Calculated properties

According to scalar-relativistic r²SCAN, an isolated Kr⁰–Rb⁰ atom pair (spin treatment: unrestricted, state: lowest found) has a ⟨S²⟩ at 3.5 Å of 0.75 and a ⟨S²⟩ at 3.75 Å of 0.75.

According to scalar-relativistic r²SCAN, an isolated B⁰–Pb⁰ atom pair (spin treatment: unrestricted, state: lowest found) has a ⟨S²⟩ at 1.1 Å of 0.76, a ⟨S²⟩ at 1.2 Å of 0.76, a ⟨S²⟩ at 1.3 Å of 0.76, a ⟨S²⟩ at 1.4 Å of 0.76, a ⟨S²⟩ at 1.5 Å of 0.76 and a ⟨S²⟩ at 1.6 Å of 0.76.

At the scalar-relativistic r²SCAN level, an isolated pair of neutral Na and Hf atoms (lowest electronic state found, spin-unrestricted) shows a ⟨S²⟩ at 0.6 Å of 0.75, a ⟨S²⟩ at 0.7 Å of 0.76, a ⟨S²⟩ at 0.8 Å of 0.81, a ⟨S²⟩ at 0.9 Å of 0.79, a ⟨S²⟩ at 1 Å of 0.79 and a ⟨S²⟩ at 1.1 Å of 0.78.

At the scalar-relativistic r²SCAN level, an isolated Mo⁰–Pt⁰ atom pair (spin treatment: unrestricted, state: lowest found) shows a ⟨S²⟩ at 1.4 Å of 2.00, a ⟨S²⟩ at 1.5 Å of 2.01, a ⟨S²⟩ at 1.6 Å of 2.01, a ⟨S²⟩ at 1.8 Å of 6.02, a ⟨S²⟩ at 2 Å of 6.04 and a ⟨S²⟩ at 2.2 Å of 6.10.